Calculated properties

crystal; space group; theory; result
LiBaCeS3; Cmcm; r2SCAN+rVV10; "electron density of states mass 0.60 m_e; effective density of conduction states at 300 K 1.2e+19 per cm³; distance to the next conduction band of its spin 0.50 eV; hole density of states mass 21 m_e; effective density of valence states at 300 K 2.4e+21 per cm³; distance to the next valence band of its spin 2.03 eV"
orthorhombic NaBaVO4; Cmcm; DFT (r2SCAN); "electron density of states mass 1.9 m_e; effective density of conduction states at 300 K 6.6e+19 per cm³; distance to the next conduction band 0.13 eV; hole mass 2.5 m_e; hole density of states mass 2.6 m_e; effective density of valence states at 300 K 1e+20 per cm³"
orthorhombic CaGa4S7; Pmn21; DFT (r2SCAN); "electron density of states mass 0.53 m_e; effective density of conduction states at 300 K 9.6e+18 per cm³; distance to the next conduction band 0.18 eV; hole mass 1.8 m_e; hole density of states mass 4.8 m_e; effective density of valence states at 300 K 2.7e+20 per cm³"
monoclinic TlSrMnCl5; C2/c; r2SCAN+U+rVV10; "electron density of states mass 3.6 m_e; effective density of conduction states at 300 K 1.7e+20 per cm³; distance to the next conduction band of its spin 0.13 eV; hole mass 5.5 m_e; hole density of states mass 8.7 m_e; effective density of valence states at 300 K 6.4e+20 per cm³"
KNi(SeO4)2; P-1; r2SCAN+U; "electron density of states mass 17 m_e; effective density of conduction states at 300 K 1.8e+21 per cm³; distance to the next conduction band of its spin 1.83 eV; hole mass 3.3 m_e; hole density of states mass 5.0 m_e; effective density of valence states at 300 K 2.8e+20 per cm³"
orthorhombic CaYCuS3; Pnma; DFT (r2SCAN); "electron density of states mass 0.84 m_e; effective density of conduction states at 300 K 1.9e+19 per cm³; distance to the next conduction band 0.22 eV; hole mass 1.3 m_e; hole density of states mass 1.8 m_e; effective density of valence states at 300 K 5.9e+19 per cm³"
BaPbSi2O6; Cmcm; DFT (r2SCAN); "electron density of states mass 1.5 m_e; effective density of conduction states at 300 K 4.6e+19 per cm³; distance to the next conduction band 0.29 eV; hole mass 3.6 m_e; hole density of states mass 8.1 m_e; effective density of valence states at 300 K 5.8e+20 per cm³"
cubic Cs3HTe; Pm-3m; r2SCAN+rVV10; "electron density of states mass 0.77 m_e; effective density of conduction states at 300 K 1.7e+19 per cm³; distance to the next conduction band 0.00 eV; hole mass 0.95 m_e; hole density of states mass 1.3 m_e; effective density of valence states at 300 K 3.8e+19 per cm³"
tetragonal Fr2RbNiF6; I4/mmm; r2SCAN+U; "electron density of states mass 6.0 m_e; effective density of conduction states at 300 K 3.7e+20 per cm³; distance to the next conduction band of its spin 4.68 eV; distance to the conduction bottom of the other spin 1.51 eV; hole mass 3.6 m_e; hole density of states mass 7.4 m_e"
orthorhombic BiAsS3; Pnma; r2SCAN+rVV10; "electron density of states mass 0.73 m_e; effective density of conduction states at 300 K 1.6e+19 per cm³; distance to the next conduction band 0.00 eV; hole mass 1.0 m_e; hole density of states mass 2.0 m_e; effective density of valence states at 300 K 7e+19 per cm³"
rhombohedral Pb2NiPdO6; R3; r2SCAN+U; "electron density of states mass 4.3 m_e; effective density of conduction states at 300 K 2.2e+20 per cm³; distance to the next conduction band of its spin 0.08 eV; hole mass 2.7 m_e; hole density of states mass 9.2 m_e; effective density of valence states at 300 K 7e+20 per cm³"
rhombohedral Na2CaVCl6; R3; r2SCAN+U; "electron density of states mass 9.0 m_e; effective density of conduction states at 300 K 6.8e+20 per cm³; distance to the next conduction band of its spin 0.00 eV; distance to the conduction bottom of the other spin 0.84 eV; hole mass 16 m_e; hole density of states mass 13 m_e"
triclinic Sr2Ni(SeO3)3; P-1; r2SCAN+U; "electron density of states mass 4.9 m_e; effective density of conduction states at 300 K 2.7e+20 per cm³; distance to the next conduction band of its spin 0.02 eV; hole mass 16 m_e; hole density of states mass 7.8 m_e; effective density of valence states at 300 K 5.4e+20 per cm³"
monoclinic Cs3VO2(SO4)2; P2/c; DFT (r2SCAN); "electron density of states mass 18 m_e; effective density of conduction states at 300 K 1.9e+21 per cm³; distance to the next conduction band 0.00 eV; hole density of states mass 27 m_e; effective density of valence states at 300 K 3.5e+21 per cm³; distance to the next valence band 0.00 eV"
rhombohedral YMoF6; R-3; r2SCAN+U; "electron density of states mass 3.6 m_e; effective density of conduction states at 300 K 1.7e+20 per cm³; distance to the next conduction band of its spin 0.00 eV; hole mass 20 m_e; hole density of states mass 30 m_e; effective density of valence states at 300 K 4.1e+21 per cm³"
monoclinic BaAgSbSe3; C2/c; r2SCAN+rVV10; "electron density of states mass 2.0 m_e; effective density of conduction states at 300 K 7.1e+19 per cm³; distance to the next conduction band 0.00 eV; hole mass 1.5 m_e; hole density of states mass 2.6 m_e; effective density of valence states at 300 K 1e+20 per cm³"